Computed values

Compound	Space group	Case	Theory	Theoretical E_g [eV]
K4CrPtF12	R-3m, No. 166	+1% equibiaxial strain in (0001)	PBE	0.00